DFT results

According to r2SCAN meta-GGA, TaSi (0001) (P6₃/mmc) (4.9 Å film) has a work function Φ of 4.91 eV. At the PET-OMAD-S (machine-learned potential) level, SnPb₃Se₄ (Pm3̄m) shows a ΘD (elastic) of 182.9 K. At the GGA-PBEsol level, Ge_{B} in AlBN₂ (Pmc2₁) (1 in 8) shows a lattice constant a of 2.892 Å, a b-axis length of 5.050 Å, a unit-cell edge length c of 4.609 Å, a mean distance between the dopant and its 4 nearest neighbours of 1.954 Å and a relative change in mean atomic volume of 4.293 %. At the PBE+D3(BJ) level, a sheet of CaH2O2 (P-3m1) (2 layers) shows a cleaving energy of 0.52 J/m2. At the revTPSS level, InVO₃ (R3c) shows a DOS near EF (about ±0.4 eV) of 0.398 states/eV per atom, a spin polarization near EF of 95.86 % and a largest atomic spin magnetic moment of 1.780 Bohr magnetons. According to GGA-PBEsol, ordered Cd₀.₇₅Hg₀.₂₅Te (Cm) has a mean atomic volume of 34.3 Å^3/atom. According to GGA-PBE, Hf₂CN (P4/mmm) has a DOS near EF (about ±0.4 eV) of 0.219 states/eV per atom. At the vdW-DF-cx level, neutral Pt_{Ge} in Pt₆Ge₂Si (P31m) (27-atom cell) shows a DOS near EF (about ±0.4 eV) of 0.393 states/eV per atom. At the SevenNet-l3i5 (machine-learned potential) level, the (0001) surface of alpha-quartz GeO2 (P3121) (9.6 Å film) shows a surface energy σ of 0.49 J/m2. At the PET-OMat-S (machine-learned potential) level, SnPbSi₄Ge₆ (Cm) shows a mean atomic volume of 24.6 Å^3/atom. According to GGA-PBEsol, TiNiGe₂ (100) (Pmn2₁) (3.9 Å film) has a work function Φ of 4.53 eV. According to r2SCAN meta-GGA, the (100) surface of Y2Si3N4O3 (P-421m) (11.4 Å film) (remark: doubtful: it includes the strain energy of another functional's geometry) has a surface energy σ of 2.76 J/m2. According to GGA-PBEsol, neutral Ir_{Ni} (site 2 of 3) in Ni₃IrSi₄ (Pm) (32-atom cell) has a DOS near EF (about ±0.4 eV) of 0.277 states/eV per atom. According to DFT-LDA, YScCu₂ (P4/mmm) has a mean atomic volume of 17.6 Å^3/atom. At the GGA-PBEsol level, Ge₄S₂SeTe (Cm) shows a lowest ω_opt(Γ) (< 0 if imaginary) of 36.42 1/cm. At the PBE+D3(BJ) level, the (110) surface of rock-salt CaTe (Fm-3m) (4.5 Å film) (remark: doubtful: it includes the strain energy of another functional's geometry) shows a surface energy σ of 0.73 J/m2.